Computed values

At the r2SCAN+rVV10 level, a Ta(110) [Im-3m]/BaTiO3(11-20) [R3m] junction shows a shortest distance across of 2.08 Å and an interface dipole of 1.39 eV. At the r2SCAN+rVV10 level, I-42m Ag2ZnSnS4(001) on Fd-3m La2Sn2O7(100) shows a shortest distance across of 2.23 Å. According to r2SCAN+rVV10, a Co(100) [Fm-3m]/ScBO3(10-14) [R-3c] junction has a shortest distance across of 2.01 Å and an interface dipole of 0.47 eV. At the r2SCAN+rVV10 level, P63/mmc Cd(0001) on Fm-3m CaF2(111) shows a shortest distance across of 2.84 Å and an interface dipole of 0.51 eV. According to r2SCAN+rVV10, a RhSi(110) [P2_13]/BP(110) [F-43m] junction has a shortest distance across of 1.95 Å and an interface dipole of -0.47 eV. At the r2SCAN+rVV10 level, a ZrC(100) [Fm-3m]/Ca3AsN(100) [Pnma] junction shows a shortest distance across of 2.62 Å and an interface dipole of 1.72 eV. According to r2SCAN+rVV10, an Au(111) [Fm-3m]/BiTaO4(010) [Pnna] junction has a shortest distance across of 3.20 Å and an interface dipole of 0.90 eV. At the r2SCAN+rVV10 level, a BaNbO3(100) [Pm-3m]/SiC2N4(100) [Pn-3m] junction shows a shortest distance across of 2.07 Å.